Calculated properties

Calculations on AlBAs₂ [P4̄m2] with WC yield a volume per atom of 18.0 A^3/atom.

Calculations on Ni₂Al [I4/mmm] with r²SCAN yield a volume per atom of 11.3 A^3/atom.